According to r²SCAN, Mg2Au3Sb (P-3m1, trigonal) has an out-of-plane (c-axis) ρλ product of 10.20 10⁻¹⁶ Ω m².